Calculated properties

formula  space group  system  method  mean atomic volume [Å³/atom]
MnRhNiSn  F-43m  biaxially strained by +3% in the (111) plane  PET-OMat-S (machine-learned potential)  15